{"formula": "insertion reaction SiH4 + GeH2 → GeH3SiH3 in the gas phase", "xc": "ωB97X-D3(BJ)", "Hirshfeld charge on the Si in the product [e]": 0.21, "Hirshfeld charge on the Ge in the product [e]": 0.17}